S solute atom at the [1-10]-axis Σ11 symmetric tilt CSL boundary on the (113) plane of fcc Rh, most favorable segregation site, 1 solute per 0.84 nm²
functional: DFT-r2SCAN
shortest S-Rh distance from the solute: 2.18 Å
Bader charge of the S solute: -0.31 e
Voronoi volume of the S solute: 9.9 Å³